KYSiSe2S2 (space group P21) by MACE-MPA-0 (machine-learned potential) -> formation energy -1.34 eV per atom
Ca2Au3InGa4 (space group P-4m2) by TM (remark: doubtful: it includes the strain energy of another functional's geometry) -> formation energy -0.47 eV per atom
Ba6Zn6Ge3Sn2Si (space group P-62m) by AM05 (remark: doubtful: it includes the strain energy of another functional's geometry) -> formation energy -0.46 eV per atom
CaCuAuSiSe4 (space group C2) by PBEsol+D3(BJ) (remark: doubtful: it relaxed to a cell whose proportions differ from the given one's by over 8%) -> formation energy -0.60 eV per atom
IrV2Ti (space group F-43m) by MS-B86bl (remark: doubtful: it includes the strain energy of another functional's geometry) -> formation energy -0.53 eV per atom
Bi2GaBa7O2 (space group I4/mmm) by r²SCAN -> formation energy -1.53 eV per atom
PbAgSeF (space group P4/nmm) by PBEsol -> formation energy -1.03 eV per atom
Ag3Te2 (space group P-42_1m) by PBEsol -> formation energy -0.01 eV per atom
Cu2STe (space group I-42d) by WC (remark: doubtful: it includes the strain energy of another functional's geometry) -> formation energy -0.12 eV per atom
CoTeS (space group P3m1) by r²SCAN (remark: doubtful: it includes the strain energy of another functional's geometry) -> formation energy -0.23 eV per atom
Zn2ZrY (space group Fm-3m) by HSE06 (remark: doubtful: it includes the strain energy of another functional's geometry) -> formation energy -0.26 eV per atom
YHBrI (space group P6_3mc), atomically thin sheet, number of layers: 1 by PET-OMat-S+D3(BJ) (machine-learned potential) -> formation energy -1.59 eV per atom
GdO2 (space group C2/m) by SevenNet-l3i5 (machine-learned potential) -> formation energy -2.89 eV per atom
PtCoFe (space group I4mm) by r²SCAN (remark: doubtful: it includes the strain energy of another functional's geometry) -> formation energy -0.15 eV per atom
CsRb4I5 (space group Immm) by PBEsol -> formation energy -1.66 eV per atom
AuZr3Hf3Sb2 (space group P-62m) by r2SCAN+SOC (remark: doubtful: it includes the strain energy of another functional's geometry) -> formation energy -0.66 eV per atom
PdLa2O2 (space group I4/mmm) by AM05 (remark: doubtful: it includes the strain energy of another functional's geometry) -> formation energy -2.45 eV per atom
TiZrRb4Sb4 (space group I222) by HSE06 -> formation energy -0.56 eV per atom
In2AlGa3Sb3As3 (space group P1) by PBEsol -> formation energy -0.16 eV per atom
TaNb3AsP3 (space group C2) by PET-OMat-S (machine-learned potential) -> formation energy -0.87 eV per atom
Ag3Ni5 (space group Cmmm) by LDA -> formation energy 0.27 eV per atom
Nb3Ti3GeSi2 (space group P-62m) by r²SCAN -> formation energy -0.69 eV per atom
Cu2NiCo (space group R-3m) by optB88-vdW (remark: doubtful: it includes the strain energy of another functional's geometry) -> formation energy 0.09 eV per atom
Pt3NiCo4W4Ti4 (space group Immm) by optPBE-vdW -> formation energy -0.27 eV per atom